Within r2SCAN+rVV10//rev-vdW-DF2, the reaction CpH* → (Cp)* + H* on Al-terminated Al3Ti(110) (remark: not checked against measurements) is found to have a reaction energy E_rxn, non-interacting separate adsorbates of -0.15 eV.